- homogeneous gas-phase protolytic reaction between Ru(NH2)Cl3 and NH3 producing Ru(NH2)2Cl2 and HCl: ωB97X-D3(BJ) Ru-Cl distance (reacting bond in the first reactant) 2.23 Å, Ru-Cl Mayer bond order (reacting bond in the first reactant) 1.04, Hirshfeld charge on the Ru in the first reactant 0.54 e, H-N distance (reacting bond in the second reactant) 1.01 Å, H-N Mayer bond order (reacting bond in the second reactant) 1.00
- product-side complex on the gas-phase ligand-exchange pathway from RuCl4 + Al(C2H5)3 to Ru(C2H5)Cl3 + Al(C2H5)2Cl, singlet: ωB97X-D3(BJ) Ru-Cl distance (bond that the reaction breaks) 2.49 Å, Ru-Cl Mayer bond order (bond that the reaction breaks) 0.54, Al-C distance (bond that the reaction breaks) 4.27 Å, Al-C Mayer bond order (bond that the reaction breaks) 0.00, Ru-C distance (bond that the reaction forms) 2.00 Å, Ru-C Mayer bond order (bond that the reaction forms) 1.02
- homogeneous gas-phase protolytic reaction between RuCl4 and HBr producing RuBrCl3 and HCl: ωB97X-D3(BJ) (remark: a ground state's spin is unsure) Ru-Cl distance (reacting bond in the first reactant) 2.16 Å, Ru-Cl Mayer bond order (reacting bond in the first reactant) 1.10, Hirshfeld charge on the Ru in the first reactant 0.51 e
- the product complex of the gas-phase protolysis RuHCl(CO)3 + H2 → RuH2(CO)3 + HCl, singlet: ωB97X-D3(BJ) Ru-Cl distance (bond that the reaction breaks) 2.58 Å, Ru-Cl Mayer bond order (bond that the reaction breaks) 0.34, H-H distance (bond that the reaction breaks) 2.78 Å, H-H Mayer bond order (bond that the reaction breaks) 0.00, Ru-H distance (bond that the reaction forms) 1.65 Å, Ru-H Mayer bond order (bond that the reaction forms) 0.80